Computed values

formula  space group  case  functional  result  measured
AuCu2GeTe4  I-42m  Br substituting for Te, 1 in 16  r²SCAN  unit-cell edge length a 6.079 angstrom; c lattice constant 11.93 angstrom; mean dopant–neighbour distance over the 4 closest atoms 2.831 angstrom; change in average atomic volume 0.508 %  -
AuSrSbSe₃  P2₁/m, No. 11  (010) surface, 4.0 Å thin film  GGA-PBEsol  E_vac − EF 4.89 eV  -
VRbN₂  Fd3̄m, No. 227  -  AM05  E_f -0.76 eV atom⁻¹  -
Zn2SnO4  Cmmm  (110) surface, 14.4 Å film  GGA-PBEsol  VBM depth below vacuum 6.47 eV  Zn2SnO4 (Fd-3m): ionisation energy 7.94 eV